At the HSE06 level, the C-Mg pair (C_Si–Mg_Si) in 4H-silicon carbide (both on k sites of Si, spin moment 1 μB in charge state -1 and 0 μB in charge state -2) (remark: such energies were too low in their lab check) shows a vertical photoluminescence energy for electron capture at charge -1 of 1.17 eV, a vertical absorption energy for exciting an electron from the defect at charge -2 to the conduction band of 2.02 eV, a vertical emission energy for radiative capture of a hole by the defect in charge state -2 of 1.12 eV and an E_opt (vertical), hole photoionization to the valence band from charge -1 of 1.97 eV.
According to HISS, a Se-on-O substitution (Se_O) in monoclinic gallia (4-fold Ga-coordinated O site, mean distance 2.01 Å, total magnetic moment 0 μB for q = +4 and 1 μB for q = +3, metastable configuration for q = +3) (remark: it has rearranged away from the named sites; one charge is never the lowest (negative U); an unsure charge correction; the host also self-traps holes; such values missed their lab check) has a vertical emission energy for radiative capture of a hole by the defect in charge state +3 of 0.70 eV.
According to HSE06, the Si-vacancy pair (Si_Hf–Vac_O) in ordered Hf0.5Zr0.5O2 (space group Pc, no. 7) (O site, CN = 2 Hf + 2 Zr, ⟨d⟩ = 2.19 Å, M = 1 μB (q = +1) and 0 μB (q = 0), metastable geometry for q = 0) (remark: one charge is never the lowest (negative U); such energies were too low in their lab check) has a vertical photoluminescence energy for electron capture at charge +1 of 0.57 eV and a vertical absorption energy for exciting an electron from the defect at charge 0 to the conduction band of 2.31 eV.